| compound | symmetry | case | theory | (100) surface energy γ for the lowest-energy termination at the gallium-rich limit [J/m^2] |
|---|---|---|---|---|
| orthorhombic Zr₂Ga₃ | No. 43 | face: (1 0 0), rich: Ga | r2SCAN+rVV10 | 1.77 |